{"formula": "SiGeO4", "sg": "Cc", "case": "-0.8% biaxial strain in the (001) plane", "xc": "r²SCAN", "calculated smallest direct gap [eV]": 5.474}
{"formula": "Mg2Zn3Te5", "sg": "#44", "xc": "RS-DDH", "calculated smallest direct gap [eV]": 2.608}